DFT results

- pseudomorphic Al<sub>0.25</sub>Ga<sub>0.75</sub>N layer on a GaN(0001) substrate, Ga atom (bonded to 1 H at 1.82 Å and 4 N at 1.97 to 2.03 Å; bonded to the added H; 1.6 Å into the GaN from the interface at the N face (000-1) of GaN) at interstitial H (charge -1; 2.3 Å into the GaN from the interface at the N face (000-1) of GaN) in a stack: HSE06 (remark: one small model of the interface; the alloy is an ordered stand-in) IAO-derived net atomic charge q(Ga) in the ground state 0.83 e
- SiO<sub>2</sub> on polar Al<sub>0.25</sub>Ga<sub>0.75</sub>N surfaces, Ga atom (bonded to 3 N at 2.17 to 2.27 Å; 0.0 Å from the defect's centre; 0.2 Å into the Al0.25Ga0.75N from the interface at the metal face (0001) of Al0.25Ga0.75N) at a Ga dangling bond (backed by three N) (charge -1; 0.2 Å into the Al0.25Ga0.75N from the interface at the metal face (0001) of Al0.25Ga0.75N) in a stack: HSE06 (remark: one small model of the interface) IAO-derived net atomic charge q(Ga) in the ground state 0.35 e